First-principles data

Cu4 O2 P4 Th3 in I4/mmm / r²SCAN / ρ: 8.78 g/cm^3 / decomposition energy ΔE$_d$ (compound minus competing phases): 59 meV atom⁻¹ / cohesive energy (E$_{coh}$): 5.68 eV/atom / density of states at the Fermi level: 0.20 per eV per atom